Computed values

| Formula | Symmetry | System | Theory | Remark | Result |
|---|---|---|---|---|---|
| diamond cubic Si | Fd-3m, #227 | sulfur–fluorine defect pair (S<sub>Si</sub>–F<sub>i</sub>), most stable configuration of each charge state | HSE06 | - | (0/+) level relative to the valence band maximum 1.09 eV; pressure dependence of the (+1/0) level above E<sub>V</sub>, d(E<sub>T</sub> − E<sub>V</sub>)/dP -11 meV/GPa; linear pressure coefficient of E<sub>CBM</sub> − ε(+1/0) -6 meV/GPa |
| CH<sub>2</sub>NH<sub>2</sub>* → CH<sub>2</sub>* + NH<sub>2</sub>* over Ni-terminated δ-Ni<sub>2</sub>Si (100) (b < a < c) | - | - | harmonic transition-state theory on optB88-vdW//rev-vdW-DF2 | the same calculation in rev-vdW-DF2 missed its lab check on barriers | log₁₀ of the forward rate constant k<sub>f</sub> (s⁻¹) at 200 °C 1.9; log₁₀ of the forward rate constant k<sub>f</sub> (s⁻¹) at 300 °C 4.0; log₁₀ of the forward rate constant k<sub>f</sub> (s⁻¹) at 400 °C 5.4; 300 °C reverse rate constant per site at unit coverages, log10(k/s⁻¹) 1.2 |
| the gas-phase reaction GeCl3(OCH2CF3) → GeCl3 + OCH2CF3 | - | - | a collision-limit estimate on PBE0-D3(BJ) | not checked against measurements | log10 of the upper limit to the high-pressure-limit rate constant (s⁻¹) at 200 °C -16.6; log10 of the upper limit to the high-pressure-limit rate constant (s⁻¹) at 300 °C -10.2; log10 of the upper limit to the high-pressure-limit rate constant (s⁻¹) at 400 °C -5.6 |
| the gas-phase dissociative electron attachment e⁻ + IrClBr2 → IrClBr⁻ + Br | - | - | PBE0-D3(BJ)//ωB97X-D3(BJ) | not checked against measurements | thermochemical threshold at 0 K -0.84 eV |
| Si2N2O | Cmc21 | O on N's site, charge -1 | r²SCAN | the vacancy's electrons may be shared out unevenly | Si Bader charge (one atom, 3.4 Å from the defect center) 3.11 e; N Bader charge (one atom, 3.4 Å from the defect center) -2.31 e; Si Bader charge (one atom, 4.0 Å from the defect center) 3.12 e |
| electron-attachment-induced cleavage of vapor-phase GeHCl<sub>2</sub> into neutral GeHCl and the atomic chlorine anion | - | - | B2GP-PLYP-D3(BJ)//ωB97X-D3(BJ) | not checked against measurements | thermochemical threshold at 0 K -0.94 eV |
| amorphous HfO2 with 6.7 OH per nm² | - | tetrakis(dimethylamido)hafnium adsorbed on a full inhibitor layer of 1,3-dimethylimidazol-2-ylidene (bound by IMe + H* → C5H9N2*; 0.8 per nm²), 1.19 nm² cell | r2SCAN+rVV10 | crowded by its periodic images; one patch of a glass that a learned potential made | d<sub>min</sub>(Hf_molecule–O_surface) 2.14 Å; d<sub>min</sub>(N_molecule–Hf_surface) 2.26 Å; precursor Hf height above the top non-hydrogen atom of the undisturbed layer 1.1 Å; net Bader charge on the adsorbed molecule 0.02 e |
| alpha-Al2O3 | R-3c | N on O's site next to a vacancy of O, charge 0, spin 1/2, about C1 symmetry, nucleus: O with 4 Al at 1.86 to 1.99 Å, 1.94 Å from the atom with the most spin, mean of 2 alike | HSE06 | - | a<sub>iso</sub>(¹⁷O) -17.8 MHz; oxygen-17 anisotropic hyperfine constant b, defined by A∥ = a + 2b -4.22 MHz; ¹⁷O nuclear quadrupole coupling e²Qq/h 1.96 MHz; η<sub>Q</sub> 0.57; spin-up minus spin-down electron count in the atom's Voronoi cell 0.035 electrons; s-orbital spin population in the atom's PAW sphere 0.002 electrons |